With HSE06 with spin–orbit coupling, we obtain for n-type carriers in Ba2Sn [Pnma, No. 62] a thermopower S with 1e+18 carriers/cm³ at 900 K of -133 μV K⁻¹, a thermopower S with 1e+19 carriers/cm³ at 900 K of -241 μV K⁻¹, a thermopower S with 1e+20 carriers/cm³ at 900 K of -165 μV K⁻¹ and a thermopower S with 1e+21 carriers/cm³ at 900 K of -83 μV K⁻¹.